* monoclinic GeSb3O6 (011) (space group P21): r²SCAN+rVV10 specific surface energy 0.38 J/m^2
* B2NOF7 (space group P1), (111) surface: r²SCAN+rVV10 (remark: may be polar) specific surface energy 0.29 J/m^2
* tetragonal HfCu (001) (space group P4/nmm): r²SCAN+D4 specific surface energy 1.96 J/m^2
* orthorhombic LaSiP3 (110) (space group Pna21): r2SCAN ionisation energy 4.34 eV
* β-Na2S2 (space group P63/mmc): r²SCAN+rVV10 theoretical density 2.12 g/cm³, energy above the convex hull of competing phases -14 meV/atom, E_coh 3.11 eV per atom [observed: density = 2.05 g/cm³ (β, Li2O2 type)]
* monoclinic ScNbO4 (10-1) (space group P21): r2SCAN specific surface energy 1.00 J/m^2
* hexagonal YNbB4 (space group P6/mmm): r2SCAN G 203 GPa, elastic modulus (E) 467 GPa
* tetragonal LiHf3N4 (space group I4/mmm): r2SCAN theoretical density 11.21 g/cm³, energy above the convex hull of competing phases 15 meV/atom, density of states at the Fermi energy 0.13 per eV per atom